{"compound": "tantalum–gold neutral-atom pair in isolation", "system": "spin treatment: unrestricted, state: lowest found", "method": "scalar-relativistic PBE0", "remark": "unlike r2SCAN's", "twice the total spin projection (2S_z) at 1.8 Å": 2}
{"compound": "amorphous indium gallium zinc oxide with an atomic ratio of In:Ga:Zn = 5:1:3", "system": "O atom (bonded to 1 In and 2 Ga; 2.95 Å from the defect) at an O vacancy holding one H (charge -1; as H on metal; the missing O was bonded to 2 In, 1 Ga and 1 Zn; nearest metals Ga at 2.0 Å, In at 2.2 Å, In at 2.2 Å, Zn at 2.3 Å and In at 3.4 Å)", "method": "r²SCAN", "remark": "not checked against measurements; a learned potential made the glass; it may ionize in a larger cell; metals trap two of the electrons, and in HSE06 such forms are almost never as stable as charge +1; without the cell's charged background, about 0.2 eV higher per unit of positive charge; with the core hole its sign may differ", "O 1s XPS binding energy shift (initial-state approximation) referenced to the mean of all O sites in the defect-free film [eV]": 0.50, "initial-state oxygen 1s core-electron binding energy minus that of the same atom without the defect [eV]": -0.03}
{"compound": "aqueous-phase reaction of OH⁻ with SiH(SiH3)(OH)-SiH3 (Si cluster model) that breaks the Si-Si bond", "system": "extra explicit waters: 3, etchant: 1 M, mechanism: associative", "method": "DLPNO-CCSD(T)/CBS//B3LYP-D4 plus ωB97M-V/SMD solvation", "remark": "this method missed its lab check", "Gibbs energy of activation at 25 °C taken as the largest increase from the reactants or any preceding minimum [kJ mol⁻¹]": 58.4, "common logarithm of the transition-state theory (TST) rate per bond per second in 1 molar etchant at 25 °C": 2.6}
{"compound": "β-Si3N4(0001) with 6.0 NH2/nm² and 6.0 NH/nm²", "system": "band of the N-H stretch of weakly hydrogen-bonded NH bonded to two Si (one mode per cell) at the reacting site after the step N-MoF5* + NH3 → N-MoF4(NH2)* + HF (earlier: MoF6 binds at N-H and loses F as HF; one surface proton had also moved), A_cell = 1.5 nm²", "method": "r²SCAN+rVV10", "remark": "not checked against measurements; the product may have lower forms", "IR intensity per cell with the field normal to the surface [km/mol]": 12}
{"compound": "dissociation of adsorbed SiH4 into adsorbed SiH3 and H on Br-precovered Mo(110) (3.6 Br atoms per nm²)", "system": "lateral cell area: 1.12 nm²", "method": "RPBE//rev-vdW-DF2", "remark": "an adsorbed state may be short-lived", "E_TS − E(separately adsorbed products) [eV]": 0.56}
{"compound": "cubic diamond (C)", "system": "nitrogen–vacancy centre (V_C–N_C), charge -2, spin 1/2, about Cs symmetry, nucleus: C with 4 C at 1.51 to 1.56 Å, 1.51 Å from the atom with the most spin, mean of 2 alike", "method": "r²SCAN on HSE06 geometries", "Voronoi spin population of the atom [electrons]": 0.004}
{"compound": "gas-phase oxidative addition of HCl to IrH(CO)3 to form IrH2Cl(CO)3", "method": "r²SCAN-D4//ωB97X-D3(BJ)", "remark": "the same calculation in ωB97M-V missed its lab check on activation energies", "ΔH‡ (298 K, singlet path, vs. separated reactants) [kJ mol⁻¹]": 21.9}
{"compound": "H-passivated Si(001)-(2×1) with nonrebonded SB step edges", "system": "reaction H* + H* → H2(g) (recombinative desorption) at two neighbouring atoms of a step's edge (Ge-H and Ge-H), lateral cell area of 4.73 nm²", "method": "rev-vdW-DF2//r²SCAN+rVV10", "remark": "not checked against measurements; a state with two lone dangling bonds may have a lower, spin-polarized form; includes a rearrangement after desorption; its electronic state is in doubt", "desorption energy E_des (gaseous product) [eV]": 0.10}
{"compound": "amorphous SiO2 with 4.1 OH per nm²", "system": "reaction C3H9Si* + H2 → C3H10Si + H* at a full inhibitor layer of hexamethyldisilazane (bound by SiMe3(NHSiMe3) + H* → SiC3H9* + SiC3H11N; 2.8 per nm²), 1.45 nm² cell", "method": "ωB97M-V//r²SCAN+rVV10", "remark": "r2SCAN+rVV10 missed its lab check on layers' densities and losses; one patch of a glass that a learned potential made; the slab has a lower form", "barrier height measured from the adsorbed state [eV]": 2.63, "energy of the transition state with respect to the separated reactants [eV]": 2.59, "final-state energy with products adsorbed, relative to reactants at infinite separation [eV]": 0.84, "reaction energy between isolated reactants and isolated products [eV]": 1.29, "desorption energy E_des of the gas-phase product [eV]": 0.46}
{"compound": "interstitial O in amorphous In-Zn oxide (In:Zn = 2:1)", "system": "at a site where it rests at charge 0 as a peroxide ion, with O bonded to In at 2.21 Å, In at 2.27 Å, In at 2.27 Å, and O bonded to In at 2.09 Å, In at 2.36 Å, In at 2.64 Å", "method": "HSE", "remark": "a learned potential made the glass; not checked against measurements, and a related check on crystals missed; one site in one model", "(2−/0) defect level above the top of the valence band [eV]": 1.25}
{"compound": "monoclinic O2Zr", "space_group": "P2_1/c, no. 14", "system": "lead-on-zirconium substitution, charge state 0", "method": "r²SCAN", "remark": "such values missed their lab check", "initial-state ΔBE(O 1s) vs. defect-free crystal (single atom at r = 3.6 Å from defect center) [eV]": 0.00}
{"compound": "AgMgY", "space_group": "P-62m, no. 189", "system": "structure optimized with r2SCAN", "method": "LAK + Boltzmann transport with a constant relaxation time", "remark": "the same calculation in r2SCAN missed its lab check on Hall coefficients for a constant mean free path; so anisotropic that a polycrystal's value can lie far from the mean", "ordinary low-field Hall coefficient R_H for B ∥ a at 295 K (negative for electrons) [×10⁻¹⁰ m³/C]": 3.63, "weak-field ordinary Hall constant at 295 K for a c-axis field (positive if hole-like) [×10⁻¹⁰ m³/C]": 6.08, "ordinary ⟨R_H⟩ (295 K, B → 0, orientation average) [×10⁻¹⁰ m³/C]": 4.45}